DFT results

Sr6N2Po3 (I4/mmm) was studied in r2SCAN+rVV10, where its energy above hull (E_hull) equals 0.0 meV atom⁻¹, its crystal binding energy relative to isolated atoms equals 3.91 eV atom⁻¹, its density ρ equals 5.62 g/cc and its ΔHf (incl. SOC) equals -1.252 eV atom⁻¹.